Calculated properties

* TiTa3Nb (C2/m): r²SCAN 3d-projected local density of states at the Fermi level per eV per titanium atom 1.58, 5d-projected local density of states at the Fermi level per eV per tantalum atom 1.06, 4d-projected local density of states at the Fermi level per eV per niobium atom 0.90
* CrP (P63/mmc): r²SCAN 3d-projected local density of states at the Fermi level per eV per chromium atom 0.62, 3p-projected local density of states at the Fermi level per eV per phosphorus atom 0.17